crystal  system  functional  remark  weakest principal silicon-29 hyperfine coupling [MHz]  ²⁹Si A-tensor principal component of second-largest magnitude [MHz]  largest-magnitude principal value of the ²⁹Si hyperfine tensor [MHz]
Si-I  indium-vacancy complex, charge -2, spin 1/2, about C2h symmetry, nucleus: Si with 4 Si at 2.35 to 2.36 Å, 3.92 Å from the atom with the most spin, mean of 4 alike  HSE  rough, as it's sensitive to the k-mesh; the isotropic part lacks core polarization  -6.26  -6.49  -12.6